Calculated properties

* solid Ga(dmap)2(Me), molecular crystal, sp. gr. P-1, Z(primitive) = 2: r2SCAN-D4//rev-vdW-DF2 (remark: the same calculation in rev-vdW-DF2 missed its lab check on differences between like compounds; melting and decomposition are ignored; this method overstates metal-organics' vapor pressures, on average over tenfold) vapour pressure at 25 °C expressed as log₁₀(p/Pa) -0.1, vapour pressure at 50 °C expressed as log₁₀(p/Pa) 1.2, vapour pressure at 100 °C expressed as log₁₀(p/Pa) 3.3, vapour pressure at 150 °C expressed as log₁₀(p/Pa) 4.8, T_subl at p_sat = 1 Torr 344 K
* Ga DB backed by three N atoms near the interface of Si3N4 with the polar faces of Al0.25Ga0.75N, 0.6 Å into the Al0.25Ga0.75N from interface 1, the metal face, (0001), of Al0.25Ga0.75N against Si3N4, total charge 0, reaction: Ga• + H2O → Ga-OH + H: HSE06 + transition-state theory with a kT/h prefactor (remark: one path at one site in one model; the bonds that change differ from those named; a higher saddle may be missing; the products have a lower arrangement; not checked against measurements) common logarithm of the zero-point-corrected back-reaction rate in s⁻¹ at 125 °C 3.5, common logarithm of the zero-point-corrected back-reaction rate in s⁻¹ at 400 °C 7.5
* 4H-SiC, substitutional Hf on the C site (Hf_{C}), 4H phase, hexagonal carbon site, charge state 0, Hf displaced on relaxation as in a vacancy-interstitial pair, defect density 1e20 cm^-3, at 300 K in the relaxation time approximation: HSE06 (partly with r2SCAN force constants) + T-matrix and Boltzmann transport (remark: the same calculation in r2SCAN missed its lab check; from a small supercell, whose images affect the defect strongly) phonon frequency at 50% thermal conductivity accumulation 2.6 THz, Λ_ph at 50% cumulative κ_ph 200 nm
* diamond-cubic Ge, Mg hopping between interstitial positions, path: the lowest for long-range travel, charge +2: GGA-PBEsol activation barrier for hopping 0.74 eV
* scandium-doped Hf0.5Zr0.5O2 in the polar Pca2_1 phase, Sc on 6.25% of cation sites with compensating V_O on 1.56% of O sites, (001) thin film, in-plane biaxial strain -1%, one Hf15Zr15Sc2O63 quasirandom supercell, homogeneous ferroelectric switching along the polar/spacer layer-exchange path: HSE06 on r2SCAN+rVV10 geometries calculated band-gap energy (at the transition state) 5.4 eV
* methylated silica glass (SiCOH) with three Si atoms per methyl group (simulation cell Si30C10O55H30), reaction Si-CH3 + HCl → Si-Cl + CH4 of one molecule with one Si-CH3 bond, 3-bond average, typical sites: rev-vdW-DF2 on r2SCAN+rVV10 geometries (remark: the same calculation in r2SCAN+rVV10 missed its lab check on reaction energies; the glass is a bond-switching model) reaction energy E_rxn (w.r.t. the isolated molecule and bare glass, by-product outgassed, negative if downhill) -0.92 eV
* the reaction SiHN(CH3)2* → N(CH3)2* + SiH* on Ni/Si-terminated NiSi(111): harmonic transition-state theory on r2SCAN+rVV10//rev-vdW-DF2 (remark: the same calculation in rev-vdW-DF2 missed its lab check on barriers) log10 k_fwd (s⁻¹) at 200 °C 11.6, log10 k_fwd (s⁻¹) at 300 °C 12.0, log10 k_fwd (s⁻¹) at 400 °C 12.2, log₁₀(k_−1/s⁻¹), reverse step, per site with θ = 1 for each reacting adsorbate, T = 300 °C 6.3
* fluorine substituting for oxygen in amorphous indium gallium oxide with In:Ga = 1:5, O site originally coordinated by two Ga at 1.83 and 1.85 Å and one In at 2.13 Å: HSE06 (relaxed in HSE06) (remark: a learned potential made the glass; not checked against measurements; one site in one model; the ion has left its site, so it's more like an interstitial near a neutral vacancy) (+1/−1) thermodynamic transition level below the conduction band edge -0.21 eV
* Co interstitial in a-CaMgSi2O6, E_F halfway between the valence and conduction band edges: DD-PBE0 on r2SCAN geometries (remark: not checked against measurements; a learned potential made the glass) minimum-energy charge state q 2 e
* β-Si3N4(0001) with NH2 and NH coverages of 6.0 and 6.0 nm⁻², gain peak (mostly the antisymmetric N-H stretch of weakly hydrogen-bonded NH2 bonded to Si) in the infrared difference spectrum (after less before, reacting groups only, field normal to the surface, 20 cm-1 line width) of the step N-H* + SiMe3Cl → N-SiMe3* + HCl, slab model with a cell area of 1.5 nm²: r2SCAN+rVV10 (remark: such values missed their lab check in r2SCAN+rVV10; the product may have lower forms) harmonic frequency ω 3619 cm⁻¹
* clean tungsten (110) surface, reaction Si(nPr)(OMe)3 → C6H15O3Si* + H* (by C-H scission; Si(nPr)(OMe)3 = trimethoxy(propyl)silane), 1.13 nm² periodic slab model: RPBE//r2SCAN+rVV10 (remark: r2SCAN+rVV10 missed its lab check on barriers) E_TS − E(separated reactants) 0.68 eV
* polar orthorhombic (Pca21) HfO2 with La on 3.12% of the cation sites and F on 1.56% of the anion sites, zero stress, single Hf31LaO63F SQS, single domain, axis 1 ∥ long axis, axis 3 ∥ P (fluorite reference): HSE (remark: not checked against measurements) piezoelectric strain constant d33 -1.8 pm/V, piezoelectric strain constant d31 -4.1 pm/V, piezoelectric strain constant d32 -1.3 pm/V, piezoelectric strain constant d15 -3.4 pm/V, piezoelectric strain constant d24 5.6 pm/V, effective d33,f of a film clamped by its substrate, along c -3.34 pm/V
* low-density non-crystalline InGaZnO4 (mass density 5.24 g/cm³), O atom (bonded to 1 In, 1 Ga and 1 Zn; 3.98 Å from the defect) at interstitial H (charge +1; as a hydroxyl; nearest metals Ga at 2.3 Å, Zn at 2.6 Å, In at 2.6 Å, Zn at 3.1 Å and Zn at 3.4 Å): r²SCAN (remark: such values missed their lab check; a learned potential made the glass) C_Q (e²qQ/h) of ¹⁷O 4.11 MHz, η_Q 0.80
* an isolated pair of neutral Fe and Hg atoms, lowest electronic state found, spin-unrestricted: scalar-relativistic r2SCAN N_α − N_β at R = 0.35 Å 0.00, N_α − N_β at R = 0.4 Å 0.00, N_α − N_β at R = 0.45 Å 0.00, N_α − N_β at R = 0.6 Å 0.00, N_α − N_β at R = 0.7 Å 0.00, N_α − N_β at R = 0.8 Å 0.00
* Hf0.5Zr0.5O2:Ce (Pca2₁, Ce on 6.25% of cation sites), zero stress, single Hf15Zr15Ce2O64 SQS, homogeneous polarization switching via Pbcm, O ions crossing the cation planes: r2SCAN+rVV10 average displacement of the anions with respect to the cations 0.712 Å, effective anion charge averaged over the switching path -2.04 e
* AsMe3 adsorbed on bare Cu(111), not dissociated, surface concentration 1.14E14 cm-2: rev-vdW-DF2 min. d(As–Cu), adsorbate As to surface Cu 2.38 Å